Task: estimate the RPBE-D3//r2SCAN+rVV10 result for AlMe3 adsorbed on Si0.5Ge0.5(100)-(2×1), with one H on each dimer atom (coverage 0.82 per nm², reacted: split into AlC2H6 (on Ge) and CH3 (on Si), 1 Al-C bond opened) (remark: not checked against measurements; one random arrangement of the alloy; counts from the monomer, though the vapour can be largely dimers; other products may be lower).
Answer: reactive adsorption energy E_ads vs. gas-phase adsorbate (more negative = stronger binding) -0.86 eV

Q: What does RPBE give for H₂Se on a (2×2)-O overlayer at hcp hollows on Ru(0001), θ_O = 1/4 ML (molecularly adsorbed at 0.99 per nm²) (remark: not checked against measurements; at best metastable, as a reacted form is lower in r2SCAN+rVV10)?
A: The ΔE_ads (negative means binding) is -0.65 eV.

Task: estimate the r2SCAN with semicore states result for an O atom (bonded to 2 In and 1 Ga at 1.90 to 2.20 Å) in amorphous InGaZnO_x (In/Ga/Zn molar ratio 3/1/2) (defect-free quenched configuration #2) (remark: such values missed their lab check; a learned potential made the glass).
Answer: ¹⁷O NMR quadrupolar coupling parameter C_Q 5.11 MHz

Task: estimate the ωB97M-V/C-PCM//B3LYP-D4 result for the aqueous cleavage of the Si-N bond of Si(NHSiH3)3-NH2 (a cluster model of silicon nitride) by water (helped by acetic acid) (3 additional explicit H₂O, etchant at 1 mol L⁻¹, associative reaction path) (remark: this method missed its lab check; in ωB97M-V/SMD it lies below a neighboring minimum, so is no barrier from that side).
Answer: TS2 free energy referenced to the free reactants (H-transfer step, T = 25 °C) 25.6 kJ/mol and Gibbs energy ΔG of the Si–N bond-breaking transition state TS3 at 25 °C referenced to infinitely separated reactants 20.6 kJ/mol